According to r2SCAN with semicore states, an O atom (bonded to 3 In and 1 Ga at 2.11 to 2.17 Å) in amorphous InGaZnO4 (cooled at 270 K/ps) (defect-free, quenched sample 4) (remark: such values missed their lab check; a learned potential made the glass) has a quadrupole coupling C_Q of ¹⁷O of -1.40 MHz.